Simulation summary

## monoclinic Hf1 Mo1 N6 Zr4 (#6)
DFT-r2SCAN results
remark: doubtful: the cell and its end members may not have kept one structure
HfZr2N3–MoZr2N3 mixing energy (P21/m endmembers as reference): 2.961 meV/atom